Simulation summary

Compound & Case & Method & Remark & Result \\
\hline
reaction of the F⁻ anion with GeH$_{3}$–SnH$_{3}$ (model compound for GeSn) that cleaves the Ge–Sn linkage in water & 3 further explicit waters, etchant at 1 mol/L, direct path with no adduct & B3LYP-D4/C-PCM & this method missed its lab check & Gibbs energy rise at 25 °C (between the two points that set ωB97M-V's barrier) 149.1 kJ/mol \\
gaseous SnH3(NiPr2) & name: (diisopropylamido)trihydridotin & ωB97X-D3(BJ) & - & Hirshfeld charge on the Sn atom 0.41 e; least positive Hirshfeld charge on one lone H on the central Sn -0.10 e; most positive Hirshfeld charge on one lone H on the central Sn -0.09 e; Hirshfeld charge on the diisopropylamido ligand -0.12 e \\
amorphous In-Ga oxide (In:Ga = 3:1) & O atom (bonded to 3 In and 1 Ga; 2.76 Å from the defect) at an O vacancy (charge 0; the missing O was bonded to 3 In and 1 Ga; nearest metals Ga at 1.6 Å, In at 1.9 Å, In at 2.4 Å, In at 2.5 Å and In at 3.7 Å) & DFT (r2SCAN) & not checked against measurements; a learned potential made the glass; with the core hole its sign may differ & initial-state O 1s binding-energy shift (relative to its element's mean in the defect-free film) 0.20 eV; initial-state O 1s binding-energy shift (relative to the same atom without the defect) -0.01 eV \\
first transition state in the aqueous cleavage of the Si-O bond of Si(OSi(OH)3)F2-OSi(OH)3 (a cluster model of SiO2) by H3PO4 & 3 further explicit waters, etchant at 1 mol/L, associative path; at this point: Si-O forms & B3LYP-D4/C-PCM & - & Si-O distance (bond to the leaving group) 1.616 Å; magnitude of the imaginary frequency 138 cm-1; Si-O distance (forming bond) 2.264 Å; angle between the forming bond and the bond to the leaving group 81 degrees \\